When a film, in (001) orientation, of lead selenide (PbSe) (thickness ~9 Å, Sr replacing the outermost Pb atoms) is calculated with revPBE, the electron affinity is 2.66 eV.

When the (110) cubic GaP surface (thickness t = 11.7 Å) is calculated with DFT (PBE), the electron affinity is 4.14 eV. When it is measured, the electron affinity is 3.45 eV (single crystal, (110) face, cleaved surface, approximate preliminary value, photoemission).